{"compound": "ruthenium metal", "system": "strained +3.38% in shear between [0001] and [1-100]", "method": "DFT-PBE", "density of states within about 0.2 eV of the Fermi level [states/eV per atom]": 0.831, "mean Fermi velocity [10⁵ m/s]": 6.687, "energy relative to the unstrained cell [meV/atom]": 9.062, "shear stress [GPa]": 6.209}
{"compound": "Na6CS", "space_group": "P-6m2", "method": "DFT-PBEsol", "density of states within about 0.2 eV of the Fermi level [states/eV per atom]": 0.225}